According to r²SCAN, S_Si + H near the HfO2/SiO2/Si0.75Ge0.25(001) interface, Si0.75Ge0.25 pseudomorphically strained to Si (interface 1 (upper (001) face of Si0.75Ge0.25 under SiO2), 2.5 Å into Si0.75Ge0.25) (remark: one site in one model; includes a wider rearrangement of the stack; not checked against measurements) has an Eb (>0 bound) vs. interstitial H at 6.6 Å in Si0.75Ge0.25, EF = E_VBM(Si0.75Ge0.25) of 1.71 eV and a binding energy (positive if bound) relative to interstitial H 6.6 Å into the Si0.75Ge0.25, Fermi level at mid-gap of Si0.75Ge0.25 of 1.99 eV.